Calculated properties

1. AlN, Sb(N), charge 0, atom: Al with 4 N at 1.92 to 1.94 Å, 3.1 Å from the defect: r2SCAN ΔSCF (remark: such values missed their lab check, which had only other elements) core-level Al 2p binding-energy shift (relative to the perfect crystal) 0.36 eV, initial-state part of the Al 2p shift (relative to the perfect crystal) 0.43 eV, final-state (screening) part of the Al 2p shift (relative to the perfect crystal) -0.07 eV
2. non-crystalline In-Zn oxide of metal composition In:Zn = 2:1, O atom (bonded to 4 In; 2.47 Å from the defect) at interstitial H (charge +1; as a hydroxyl; nearest metals In at 2.4 Å, In at 2.7 Å, In at 2.8 Å, In at 2.9 Å and In at 3.3 Å): LAK on r2SCAN geometries (remark: such values missed their lab check; a learned potential made the glass; the sign means little, as η is near 1) quadrupole coupling C_Q of ¹⁷O 1.75 MHz
3. hydroxylated α-Al2O3(0001), with 15.3 bridging OH per nm², band of the O-H stretch of OH bonded to Mo (one mode per cell) at the reacting site after the step O-MoF5* + H2O → O-MoF4(OH)* + HF (earlier: MoF6 binds at O-H and loses F as HF), 1.4 nm² cell: rev-vdW-DF2 (remark: such values missed their lab check in r2SCAN+rVV10; the product may have lower forms) harmonic wavenumber 3631 cm-1
4. bare molybdenum(110), reaction Mo(NMe2)4 → C8H23MoN4* + H* (by C-H scission; Mo(NMe2)4 = tetrakis(dimethylamido)molybdenum) at a full inhibitor layer of aniline (bound by aniline → C6H6N* + ½ H2; 2.6 per nm²), less one molecule per cell,, in-plane cell area 1.54 nm², pressure of the gas 10 Pa: transition-state theory on r2SCAN+rVV10 (remark: not checked against measurements; its electronic state is in doubt; with estimated vibrations) log10 of the prefactor of the reaction from the adsorbed state in s⁻¹ (250 °C) 9.4, log10 of the rate constant of the reaction from the adsorbed state in s⁻¹ (250 °C) 4.9
5. the reaction SiH3Cl* → SiH3* + Cl* on Cu(111): harmonic transition-state theory on r2SCAN+rVV10//rev-vdW-DF2 (remark: the same calculation in rev-vdW-DF2 missed its lab check on barriers) log10 of the forward rate constant in s⁻¹ (200 °C) 9.2, log10 of the forward rate constant in s⁻¹ (300 °C) 9.8, log10 of the forward rate constant in s⁻¹ (400 °C) 10.2, log10 of the backward rate constant in s⁻¹ (300 °C, per site at unit coverages) 4.1, log10 of the reaction probability per collision from the gas (300 °C) -0.1
6. orthorhombic NiAl3 (Pnma), 0.2 at.% Ni-rich: PBEsol + transition-state theory with r2SCAN vibrations (remark: the same calculation in r2SCAN missed its lab check on diffusion in compounds; leaves out a mechanism that could be faster; a lower path may exist) Arrhenius activation energy at 300 °C of the net-transport (not tracer) diffusivity of Ni (along a) 1.72 eV, log10 of the net-transport (not tracer) diffusivity of Ni in cm²/s at 100 °C (along a) -26.1, log10 of the net-transport (not tracer) diffusivity of Ni in cm²/s at 300 °C (along a) -18.0, log10 of the net-transport (not tracer) diffusivity of Ni in cm²/s at 400 °C (along a) -15.7
7. hexagonal ZnCaSi (P63/mmc), DFT-r2SCAN optimised crystal structure: LAK product ρλ of resistivity and mean free path (constant mean free path, along a) 140 ×10⁻¹⁶ Ω m², product ρλ of resistivity and mean free path (constant mean free path, along c) 161 ×10⁻¹⁶ Ω m², product ρλ of resistivity and mean free path (constant mean free path, from the conductivity's mean over directions) 146 ×10⁻¹⁶ Ω m²
8. InGaZnO4 quenched into the amorphous state at 270 K ps⁻¹, O atom (bonded to 2 In and 1 Zn; 2.98 Å from the defect) at an O vacancy holding one H (charge -1; as H on metal; the missing O was bonded to 1 In and 3 Zn; nearest metals In at 1.6 Å, In at 1.8 Å, Zn at 2.0 Å, Zn at 3.6 Å and In at 3.9 Å): LAK on r2SCAN geometries (remark: such values missed their lab check; a learned potential made the glass; metals trap two of the electrons, and in HSE06 such forms are almost never as stable as charge +1; includes a lasting rearrangement of the glass) quadrupole coupling C_Q of ¹⁷O 3.49 MHz
9. HOPHO2 + H channel of gas-phase H3PO3 dissociation, parent molecule: phosphonic acid: ωB97M-V//ωB97X-D3(BJ) (remark: not checked against measurements) bond dissociation energy at 0 K 4.90 eV
10. monoclinic ZrHfO4 (P21), Mg(i), ordered phase of the alloy: DFT-HSE06 (remark: a lower state may be missing; a charge may not be stable; the host's gap may be too narrow; this method missed its lab check) transition level above valence band (+2/+1) 4.80 eV, transition level below conduction band (+2/+1) 0.94 eV, transition level above valence band (+1/0) 4.98 eV, transition level below conduction band (+1/0) 0.76 eV
11. layered hexagonal (held flat) GaN with Er on 50% of the cation sites, stress-free, one quasi-random Ga24Er24N48 cell: r2SCAN+rVV10 volume per cation site 27.53 Å³, c/a ratio 1.314
12. clean Si(100) (p(2×2), buckled dimers), one impact of a neutral 15 eV Ar atom, incident along the normal, on a line that passes 1.79 Å from Si at the top and 0.84 Å from Si 1.4 Å below the top, slab at 0 K, at the moment of the greatest force on the projectile: r2SCAN molecular dynamics (remark: one trajectory, not a mean) force on the projectile 10.2 eV/Å, distance from the projectile to the nearest Si atom 1.97 Å, depth of the projectile (below the host's highest atom, negative above it) -0.03 Å, kinetic energy of the projectile 7.30 eV
13. hydroxylated wurtzite ZnO(0001) (5.6 bridging OH nm⁻²), reaction OH* + MeSO3H → O3SMe* + H2O (surface group's replacement), lateral cell area of 1.08 nm²: ωB97M-V//r2SCAN+rVV10 (remark: not checked against measurements; the polar slab has an unscreened field) reaction energy (from the separated reactants to the separated products, at the best site found) -1.84 eV
14. vapor-phase conversion of RhCl(CO)2 and SiH2I2 into RhI(CO)2 and SiH2ClI by exchange of ligands: ωB97M-V//ωB97X-D3(BJ) Eckart tunneling factor at the highest transition state (100 °C) 1, Eckart tunneling factor at the highest transition state (200 °C) 1, Eckart tunneling factor at the highest transition state (300 °C) 1, Eckart tunneling factor at the highest transition state (400 °C) 1
15. OH-terminated amorphous SiO2 (4.1 OH nm⁻²), reaction O-H* + Hf(MeCp)2Me(OMe) → O-Hf(MeCp)2(OMe)* + CH4 (Hf(MeCp)2Me(OMe) = methoxo(methyl)bis(methylcyclopentadienyl)hafnium), slab cell with a surface area of 1.45 nm²: optB88-vdW//r2SCAN+rVV10 (remark: not checked against measurements; one patch of a glass that a learned potential made; the reference surface relaxed to a lower form; the slab has a lower form) reaction energy (from the separated reactants to the separated products) -3.15 eV
16. freestanding anatase (I41/amd) TiO2 (112) slab with 6 cation layers, pristine surface: r2SCAN+rVV10 (remark: not checked against measurements) mean bond length in cation layer 1 (counted from the surface, mean of both faces) 1.855 Å, mean bond length in cation layer 2 (counted from the surface, mean of both faces) 1.938 Å, mean bond length in cation layer 3 (counted from the surface, mean of both faces) 1.944 Å
17. gas-phase reaction In(OMe)3 + NH3 → In(NH2)(OMe)2 + MeOH: transition-state theory on r2SCAN-D4//PBE0-D3(BJ) (remark: not checked against measurements; the saddle lies below the separated products; the reactants first form a complex; the barrier from the reactants' complex may be much higher) log10 of the rate per molecule in s⁻¹ under 100 Pa of the co-reactant (200 °C) 6.5, log10 of the rate per molecule in s⁻¹ under 100 Pa of the co-reactant (300 °C) 6.8, log10 of the rate per molecule in s⁻¹ under 100 Pa of the co-reactant (400 °C) 6.3
18. Sn_Ni defect 1.7 Å beneath the Ni/Si-terminated (111) surface of NiSi, b < a < c setting, Sn relaxes off-site: rev-vdW-DF2 (remark: this method missed its lab check on pure metals; metastable, as the impurity lies over 1 eV lower away from the site) substitution energy (Sn taken from solid α-Sn, Ni returned to ferromagnetic solid Ni) 2.61 eV
19. a-Al2O3/bixbyite In2O3(001), O atom (bonded to 1 H at 0.96 Å and 2 Al at 1.81 to 1.87 Å; bonded to the added H; 3.6 Å into the amorphous Al2O3 from the interface) at interstitial H (charge +1; 4.2 Å into the amorphous Al2O3 from the interface) in a stack: r2SCAN ΔSCF on HSE06 geometries (remark: atoms' shifts narrowly missed their lab check; one small model of the interface; includes a wider rearrangement of the stack; includes this model's interface dipole) core-level O 1s binding-energy shift (relative to the mean line inside the bixbyite In2O3 without the defect) 3.14 eV
20. gas-phase dissociation HfF4(OMe2) → HfF3(OMe2) + F: r2SCAN-D4//ωB97X-D3(BJ) (remark: not checked against measurements) bond dissociation energy at 0 K 6.99 eV
21. orthorhombic PbSr2Ge2 (Cmmm), crystal structure from r2SCAN, cell edges a, c, b in order of increasing length: HSE06 + Boltzmann transport with a constant mean free path (remark: not checked against measurements) transverse orbital magnetoresistance Δρ/ρ (averaged over three axes, with field times mean free path at 100 T nm) 1.8 %, transverse orbital magnetoresistance Δρ/ρ (averaged over three axes, with field times mean free path at 1000 T nm) 44 %, longitudinal orbital magnetoresistance Δρ/ρ (averaged over three axes, with field times mean free path at 100 T nm) 0.39 %, longitudinal orbital magnetoresistance Δρ/ρ (averaged over three axes, with field times mean free path at 1000 T nm) 7.0 %
22. wurtzite AlN with Sc on 8.33% of the cation sites, (0001) film at +2% biaxial strain, one quasi-random Al44Sc4N48 cell, single domain: DFT (LDA) (remark: not checked against measurements) piezoelectric constant d33,f of a clamped film (along its normal) 9.56 pm/V
23. amorphous In2O3 network, reaction In-O + H2O → In-OH + H-O of one molecule with one In-O bond, at one 2.07 Å bond selected for low transition-state and product energies, attacked In coordinated by 5 O, leaving O by 3 In, In–O–In angles of 90° and 143° to the breaking bond: r2SCAN+rVV10 (remark: a learned potential made the glass; other bonds change too; rough, as the saddle's unstable mode wasn't resolved; the attacked bond doesn't fully break; a higher saddle may lie on the way) zero-point correction to the transition-state energy (relative to the free gas and the empty glass) 0.05 eV
24. OH⁻-induced Si–H bond rupture in SiH(SiH3)2-H (a molecular model of silicon) in aqueous media, 1 further explicit water, etchant at 1 mol/L, associative path: ωB97M-V/SMD//B3LYP-D4 (remark: this method missed its lab check; with so few waters the separated reactants lie too high, so the etchant seems too reactive) gas-phase electronic part of the Gibbs energy barrier at 25 °C -113.9 kJ/mol, continuum solvation part of the Gibbs energy barrier at 25 °C 113.7 kJ/mol, zero-point part of the Gibbs energy barrier at 25 °C 1.4 kJ/mol, thermal enthalpy part of the Gibbs energy barrier at 25 °C -0.4 kJ/mol, entropic (-TΔS) part of the Gibbs energy barrier at 25 °C 40.3 kJ/mol
25. Zn-Si co-doped h-BN-like AlN (8.33% Zn, 8.33% Si of cation sites), constrained to be planar, epitaxially strained to the (0001) plane of the wurtzite phase at +3% biaxial strain, single Al40Zn4Si4N48 SQS: r2SCAN+rVV10 (remark: not checked against measurements) lattice constant a 3.194 Å, lattice constant c 4.298 Å
26. free-standing (101) slab of polar orthorhombic (Pca21) ZrO2 with 8 cation layers, polar axis along c, N substituted for O on the positive face and F for O on the negative face, 1 of each per 37 Å² cell: r2SCAN+rVV10 (remark: not checked against measurements) mean cation Bader charge in cation layer 1 (counted from the polarization's positive face) 2.54 e, mean cation Bader charge in cation layer 2 (counted from the polarization's positive face) 2.61 e, mean cation Bader charge in cation layer 3 (counted from the polarization's positive face) 2.65 e, mean cation Bader charge in cation layer 4 (counted from the polarization's positive face) 2.68 e, mean cation Bader charge in cation layer 5 (counted from the polarization's positive face) 2.68 e, mean cation Bader charge in cation layer 6 (counted from the polarization's positive face) 2.68 e
27. rock-salt TaC (Fm-3m), Cd(Ta): DFT-PBEsol (remark: not checked against measurements) isotropic principal value of the elastic dipole (positive if it expands the crystal) 8.9 eV
28. gas-phase dissociative ionization e⁻ + Y(iPr-fmd)2 → Y(iPr-fmd) + iPr-fmd⁺ (rearranged) + 2 e⁻, iPr-fmd: N,N'-diisopropylformamidinato: PBE0-D3(BJ)//ωB97X-D3(BJ) (remark: not checked against measurements) thermochemical threshold energy at 0 K 10.47 eV
29. RhCp(CO) adsorbed on Si-terminated MnP-type RhSi(011) (axes b < a < c): rev-vdW-DF2 (remark: this method missed its lab check) formation energy (against Rh(s), CH4(g), H2O(g) and H2(g)) 6.04 eV
30. one Hf atom on free-standing monolayer 1H-MoS2 with Nb in place of one Mo, at the transition state for passing through: r2SCAN+rVV10 distance from the sheet's mid-plane 0.54 Å, Bader charge of Hf 1.72 e, Hirshfeld moment of Hf 0.19 μB, net spin moment 1 μB, shortest Hf-S distance 2.29 Å, shortest Hf-Mo distance 2.50 Å
31. decomposition of surface-bound CH3CH2CH3 to surface-bound CH3CH2CH2 and hydrogen adatom on Ru(10-11): harmonic transition-state theory on optB88-vdW//rev-vdW-DF2 (remark: the same calculation in rev-vdW-DF2 missed its lab check on barriers) log10 of the forward rate constant in s⁻¹ (200 °C) 6.6, log10 of the forward rate constant in s⁻¹ (300 °C) 7.5, log10 of the forward rate constant in s⁻¹ (400 °C) 8.2, log10 of the backward rate constant in s⁻¹ (300 °C, per site at unit coverages) 5.0, log10 of the reaction probability per collision from the gas (300 °C) -3.3
32. hexagonal Mg2Ba (P63/mmc), DFT-r2SCAN optimised crystal structure: PBEsol + Boltzmann transport with a constant mean free path (remark: the same calculation in r2SCAN missed its lab check; so anisotropic that a polycrystal's value can lie far from the mean) ordinary weak-field Hall coefficient at 295 K (negative if electron-like) (field along a) 6.19 ×10⁻¹⁰ m³/C, ordinary weak-field Hall coefficient at 295 K (negative if electron-like) (field along c) 7.22 ×10⁻¹⁰ m³/C, ordinary weak-field Hall coefficient at 295 K (negative if electron-like) (averaged over directions) 6.54 ×10⁻¹⁰ m³/C